First-principles data

Q: What does HSEsol give for the (110) facet of gadolinium pyrogermanate (Gd2Ge2O7) (C2/m, no. 12) (11.1 Å film)?
A: The total magnetic moment per atom is 1.27 μB/atom.

Task: estimate the DFT-PBEsol result for the (110) facet of hafnium zirconium vanadium nitride HfZr3VN5 (I4mm, no. 107) (6.7 Å film) (remark: not the ground state).
Answer: D(E) averaged from about 0.2 eV below to about 0.2 eV above EF 0.420 states/eV per atom, electron spin polarization in an energy window around EF -1.41 % and largest on-site spin moment 0.958 μ_B